At the DFT (r2SCAN) level, a H interstitial paired with a P vacancy in GaP (charge 0) (remark: such values missed their lab check, which had only other elements; one k-point can split like atoms by about 0.3 eV) shows an initial-state Ga 2p core-level binding energy shift relative to the pristine crystal for an atom 2.0 Å from the defect center of 0.41 eV, an initial-state Ga 2p core-level binding energy shift relative to the pristine crystal for an atom 2.1 Å from the defect center of 0.66 eV, an initial-state Ga 2p BE shift vs. the perfect crystal (avg. of 2 atoms, 2.5 Å from defect center) of 0.33 eV, a phosphorus 2p initial-state chemical shift in binding energy, referenced to the perfect lattice and averaged over the 2 atoms in the lower-valued of 2 distinct sets lying 3.5 Å from the centre of the defect of 0.00 eV, an initial-state ΔE<sub>B</sub>(P 2p) w.r.t. perfect crystal (avg. of 2 atoms at r = 3.5 Å from defect center, higher-valued of 2 site types at this r) of 0.08 eV and an initial-state P 2p BE shift vs. the perfect crystal (avg. of 2 atoms, 3.6 Å from defect center) of 0.08 eV.